Simulation summary

Compound; Symmetry; Case; Method; Cell volume per atom [Å3/atom]
Sc5InN6; C2/m; -; MACE-MPA-0 (machine-learned potential); 12
YInF₆; No. 123; +0.75% biaxial strain in the (110) plane; r2SCAN+SOC; 19
ScNbO₄; No. 115; at 8 GPa; MACE-MPA-0 (machine-learned potential); 10
Zr₃NiSi₄; No. 6; at 7.5 GPa; PET-OMat-S (machine-learned potential); 16